{"formula": "bare cubic TaN(100), distorted", "case": "C atom (bonded to 3 H and N; one of 6 alike) of intact adsorbed ZrCp(NMe2)3, coverage 0.65 per nm²", "xc": "PBEsol ΔSCF on r2SCAN+rVV10 geometries", "remark": "not checked against measurements; the thin slab distorts; the surface is metastable, as it has a lower form; the slab is probably too thin, so it may be 0.4 eV off", "C 1s XPS chemical shift vs. C bonded to 3 H and N in gas-phase CpZr[N(CH3)2]3 (adsorbate-free surface work function added) [eV]": -1.39}
{"formula": "interstitial Si near the interface of SiO2 on Si(001) (model 3)", "case": "2.3 Å into the amorphous SiO2 from interface 1, bonded to 2 O + 2 Si at charge +2, bonded to 3 Si at charge -2", "xc": "r²SCAN", "remark": "one site in one model; includes a wider rearrangement of the stack; the defect moves or rebonds away from this site; not converged with the cell's size; its depth differs with its charge; the same calculation in HSE06 missed its lab check", "effective U for charge state +1 [eV]": -1.62, "effective U for charge state 0 [eV]": 4.13, "effective U for charge state -1 [eV]": -0.43}